* Ru(0001) with a quarter monolayer of atomic oxygen adsorbed at hcp hollows in a (2×2) arrangement, surface Ru atom (bonded to O and 9 Ru, and to C of the adsorbate; 1.0 Å below the adsorbate-free surface's top heavy atom; one of 2 alike) beside the adsorbed product of the step ZnEt2 → ZnEt* + Et*, surface coverage 0.99 nm⁻²: PBEsol ΔSCF on r²SCAN+rVV10 geometries (remark: its lab check passed, but had no case like this; the product may have lower forms) Ru 3d5/2 binding energy (referenced to the Fermi level, calibrated to one measured line) 280.18 eV, ΔBE(Ru 3d5/2) vs. the substrate peak 0.19 eV